diamond cubic Si [Fd-3m], Sb–vacancy pair, charge -2, spin 1/2, about D3d symmetry, nucleus: Si with 3 Si at 2.34 to 2.39 Å and 1 Sb at 2.82 Å, with the most spin, mean of 6 alike; r2SCAN on HSE06 geometries (remark: probably depends on the cell's size; sensitive to the k-mesh; rough, as it's sensitive to the k-mesh; the isotropic part lacks core polarization); Fermi-contact hyperfine coupling a for silicon-29 -43.0 MHz; anisotropic ²⁹Si hyperfine constant b (A∥ = a + 2b) -6.15 MHz